Simulation summary

Crystal; Case; Theory; Remark; Change in the conduction band offset (H-WTe2's edge minus the polar layer's) [eV]; Change in the mean electrostatic potential at H-WTe2's atoms relative to the polar layer's [V]
H-WTe2 monolayer on polar monolayer Ga2S3 with the α-In2Se3 structure; 1×1 on 1×1 cells, the polar layer strained to fit, as the polar layer's dipole switches from away from H-WTe2 to toward it; rev-vdW-DF2 with spin-orbit coupling; "not checked against measurements; rough, as the gap is nearly or fully closed"; -0.994; 1.066